r²SCAN+rVV10 gives Ag2HfBr6 in R-3 a calculated minimum direct band gap of 2.86 eV and a calculated E_gap with SO coupling of 2.64 eV.

r²SCAN predicts that orthorhombic Zn5Cu2La in Immm, orthorhombic has a plasma energy ħω_p of 5.48 eV, a Fermi-surface rms average of vF of 6.48 ×10⁵ m/s, a product of resistivity and mean free path of 11.2 ×10⁻¹⁶ Ω m², a lowest plasma frequency ωp of 4.39 eV, a maximum plasma energy ħω_p of 6.28 eV and a resistivity scaling figure of merit ρλ for the best axis of 8.24 ×10⁻¹⁶ Ω m².

r²SCAN predicts that trigonal ZnBaSbH in P3m1, trigonal has an E_form of -0.8 eV atom⁻¹.

r²SCAN predicts that monoclinic PdCaGeO5 in C2/c, monoclinic has an average Ca Bader charge of 1.64 e, an average Pd Bader charge of 1.57 e, an average Ge Bader charge of 2.42 e and an average O Bader charge of -1.13 e.

r²SCAN predicts that orthorhombic AlCuIrCa2 in Imm2, orthorhombic has an unscreened Drude plasma frequency ħω_p of 4.40 eV, a minimum unscreened ħω_p over polarizations of 2.90 eV, a lowest plasmon excitation energy of 11.80 eV, a plasmonic FOM (−Re ε/Im ε) at 633 nm of 0.07, a solar absorptance of an opaque sample of 41 % and a luminous transmittance of a 10 nm thick film of 36 %.

r²SCAN gives monoclinic Ag4Mg2Sr3 in C2/m, monoclinic an elastic constant C44 of 17.1 GPa, an elastic constant C55 of 14.4 GPa, an elastic constant C66 of 21.6 GPa, an elastic constant C15 of 0.1 GPa, an elastic constant C25 of -3.3 GPa and an elastic constant C35 of -2.8 GPa.

r²SCAN+U gives rhombohedral MoBe2RbF8 in R-3, rhombohedral a calculated band-gap energy of 5.1 eV.

r²SCAN gives tetragonal Fe5Se4 in I4/m, tetragonal a highest spin moment in any atom-centred sphere of 3.04 μB.